* gas-phase dissociative electron attachment e⁻ + AlCl2(NMe2) → AlCl(NMe2) + Cl⁻: PBE0-D3(BJ)//ωB97X-D3(BJ) (remark: not checked against measurements) thermochemical reaction threshold ΔE(0 K) 1.44 eV
* gas-phase ion-pair formation e⁻ + Mo(acac)2 → Mo(acac)⁺ + acac⁻ + e⁻, acac: acetylacetonato: B2GP-PLYP-D3(BJ)//ωB97X-D3(BJ) (remark: not checked against measurements) thermochemical reaction threshold ΔE(0 K) 8.19 eV
* gas-phase dissociative electron attachment e⁻ + HfCpBr → HfCp⁻ + Br: ωB97M-V//ωB97X-D3(BJ) (remark: not checked against measurements; a ground state's spin is unsure; spin-contaminated) thermochemical reaction threshold ΔE(0 K) 4.52 eV
* the gas-phase dissociative electron attachment e⁻ + TiF3(NH3) → TiF2(NH3) + F⁻: ωB97M-V//ωB97X-D3(BJ) (remark: not checked against measurements) thermochemical reaction threshold ΔE(0 K) 2.77 eV
* gas-phase EI fragmentation SnCl$_2$I$_2$ + e⁻ → [SnClI$_2$]⁺ + Cl + 2e⁻: ωB97M-V//ωB97X-D3(BJ) (remark: not checked against measurements) thermochemical reaction threshold ΔE(0 K) 11.44 eV
* gas-phase dissociative electron attachment e⁻ + GeMe2I2 → GeMeI2 + CH3⁻: ωB97M-V//ωB97X-D3(BJ) (remark: not checked against measurements) thermochemical reaction threshold ΔE(0 K) 3.14 eV
* the gas-phase dissociative ionization e⁻ + Te(SiMe3) → Te⁺ + SiMe3 + 2 e⁻: r²SCAN-D4//ωB97X-D3(BJ) (remark: not checked against measurements) thermochemical reaction threshold ΔE(0 K) 11.87 eV
* the gas-phase dissociative electron attachment e⁻ + GeHEt3 → GeHEt2⁻ + C2H5: B2GP-PLYP-D3(BJ)//ωB97X-D3(BJ) (remark: not checked against measurements) thermochemical reaction threshold ΔE(0 K) 1.94 eV
* electron-induced heterolytic cleavage WCl$_5$(NCO) → WCl$_4$(NCO)⁺ + Cl⁻ in the gas phase: ωB97M-V//ωB97X-D3(BJ) (remark: not checked against measurements) thermochemical reaction threshold ΔE(0 K) 6.93 eV
* gas-phase dissociative electron attachment e⁻ + SiBr(NMe2)3 → Si(NMe2)3 + Br⁻: PBE0-D3(BJ)//ωB97X-D3(BJ) (remark: not checked against measurements) thermochemical reaction threshold ΔE(0 K) 1.04 eV
* gas-phase dissociative electron attachment e⁻ + PH(tBu) → PH⁻ + tBu: B2GP-PLYP-D3(BJ)//ωB97X-D3(BJ) (remark: not checked against measurements) thermochemical reaction threshold ΔE(0 K) 1.63 eV
* gas-phase dissociative ionization e⁻ + Al(acac) → Al + acac⁺ (rearranged) + 2 e⁻, acac: acetylacetonato: PBE0-D3(BJ)//ωB97X-D3(BJ) (remark: not checked against measurements) thermochemical reaction threshold ΔE(0 K) 13.42 eV
* gas-phase dissociative ionization e⁻ + MoCp(allyl)(CO)2 → MoCp(allyl)(CO)⁺ + CO + 2 e⁻: PBE0-D3(BJ)//ωB97X-D3(BJ) (remark: not checked against measurements) thermochemical reaction threshold ΔE(0 K) 8.49 eV
* the gas-phase dissociative electron attachment e⁻ + SiF3(NiPr2) → SiF2(NiPr2)⁻ + F: B2GP-PLYP-D3(BJ)//ωB97X-D3(BJ) (remark: not checked against measurements) thermochemical reaction threshold ΔE(0 K) 5.30 eV
* the gas-phase dissociative ionization e⁻ + AlMeI → AlI⁺ + CH3 + 2 e⁻: r²SCAN-D4//ωB97X-D3(BJ) (remark: not checked against measurements) thermochemical reaction threshold ΔE(0 K) 10.15 eV
* F-loss channel forming XeF$_3$⁻ in DEA to gaseous XeF$_4$: r²SCAN-D4//ωB97X-D3(BJ) (remark: not checked against measurements) thermochemical reaction threshold ΔE(0 K) -1.58 eV